Calculated properties

PBE0-D3(BJ) predicts that gaseous TiF3Cl has a distance from the central Ti to the ligand F atom of 1.737 Å, a distance from the central Ti to the ligand Cl atom of 2.178 Å, an IAO atomic charge at the Ti center of 1.65 e and a central-atom Ti charge from Bader charge analysis of 2.38 e. ωB97X-D3(BJ) gives the product complex in the TiF$_{3}$ + SiCl$_{3}$F abstraction channel of the gas-phase TiF$_{4}$ + SiCl$_{3}$ reaction (calculated as a doublet) a length of the Ti–F bond that is cleaved in the reaction of 2.29 Å, a Ti-F Mayer bond order (bond broken by the reaction) of 0.14, a silicon–fluorine distance for the bond that the reaction forms of 1.62 Å and a Mayer bond order of the new Si–F bond made by the reaction of 0.94. ωB97X-D3(BJ) gives the vapor-phase conversion of TiF$_{4}$ to Ti(N(CH$_{3}$)$_{2}$)F$_{3}$ by protonolysis with HN(CH$_{3}$)$_{2}$ (byproduct HF) a R_Ti–F (reacting bond in reactant 1) of 1.74 Å, a Mayer bond order in reactant 1 of the Ti–F bond involved in the reaction of 0.98, a Hirshfeld charge of Ti in the first reactant of 0.84 e, a length of the reacting H–N bond in the second reactant of 1.01 Å and a Mayer bond order of the reacting H-N bond in the second reactant of 0.98. ωB97X-D3(BJ) predicts that the gas-phase silylation TiF4 + Si2Cl6 → Ti(SiCl3)F3 + SiCl3F has a R_Ti–F (reacting bond in reactant 1) of 1.74 Å, a Mayer bond order in reactant 1 of the Ti–F bond involved in the reaction of 0.98, a Hirshfeld charge of Ti in the first reactant of 0.84 e, a length of the reacting Si–Si bond in the second reactant of 2.31 Å, a Mayer bond order for the Si-Si bond of the second reactant that undergoes reaction of 0.90 and a Hirshfeld stockholder charge on the Si atom where the second reactant reacts of 0.24 e. ωB97X-D3(BJ) predicts that gaseous TiF3⁻ (singlet, anion of: titanium trifluoride) has a center-to-ligand Ti-F separation of 1.855 Å, a smallest angle between two Ti–F bonds at the same Ti atom of 117 ° and a widest F–Ti–F angle of 121 °. ωB97X-D3(BJ) gives gaseous TiF2⁺ (doublet, cation of: titanium difluoride) a center-to-ligand Ti-F separation of 1.721 Å and a F–Ti–F valence angle of 133 °. ωB97X-D3(BJ) predicts that gaseous TiF3⁺ (singlet, cation of: titanium trifluoride) has a center-to-ligand Ti-F separation of 1.690 Å, a smallest angle between two Ti–F bonds at the same Ti atom of 113 ° and a widest F–Ti–F angle of 114 °. ωB97X-V predicts that the TS of the ligand exchange MoF$_{6}$(g) + TiCl$_{4}$(g) → MoClF$_{5}$(g) + TiCl$_{3}$F(g) (step 1 of the 2-step path with 2S+1 = 1) has a titanium–fluorine distance for the bond that the reaction forms of 2.22 Å and a Mayer bond order of the new Ti–F bond made by the reaction of 0.19. ωB97X-D3(BJ) predicts that the TiF$_{3}$···HF complex in the exit channel of the gas-phase abstraction reaction between TiF$_{4}$ and atomic hydrogen (calculated as a doublet) has a length of the Ti–F bond that is cleaved in the reaction of 2.10 Å, a Ti-F Mayer bond order (bond broken by the reaction) of 0.37, a hydrogen–fluorine distance for the bond that the reaction forms of 1.03 Å and a Mayer bond order of the new H–F bond made by the reaction of 0.68. ωB97X-D3(BJ) gives an intermediate minimum on the potential energy surface for the gas-phase ligand exchange TiF$_{4}$ + AlH(CH$_{3}$)$_{2}$ → TiHF$_{3}$ + Al(CH$_{3}$)$_{2}$F (spin singlet, original and newly formed bonds coexisting) a length of the Ti–F bond that is cleaved in the reaction of 2.01 Å, a Ti-F Mayer bond order (bond broken by the reaction) of 0.38, a length of the Al–H bond that is cleaved in the reaction of 1.77 Å, an Al-H Mayer bond order (bond broken by the reaction) of 0.37, a titanium–hydrogen distance for the bond that the reaction forms of 1.80 Å and a Mayer bond order of the new Ti–H bond made by the reaction of 0.60. PBE0-D3(BJ) predicts that gaseous TiFCl3 has a distance from the central Ti to the ligand F atom of 1.731 Å, a distance from the central Ti to the ligand Cl atom of 2.167 Å, an IAO atomic charge at the Ti center of 1.34 e and a central-atom Ti charge from Bader charge analysis of 2.17 e.